Computed values

| crystal | space group | case | theory | remark | change in the fault energy per 1% of sites (estimated for a dilute random solution) [mJ/m²] |
|---|---|---|---|---|---|
| titanium (Ti) | P6_3/mmc | substitutional Ni solute on the Ti site at the (0001) deformation fault (I2) | r2SCAN meta-GGA | this method missed its lab check; this method probably overstates the magnetism | -14.2 |
| silver (Ag) | Fm-3m | substitutional Te solute on the Ag site at a coherent (111) twin boundary | r2SCAN (VASP) | this method missed its lab check | -1.7 |